First-principles data

At the vdW-DF-cx level, Y2Ni4AlSi3 (P-4m2) shows an enthalpy of formation of -0.86 eV/atom.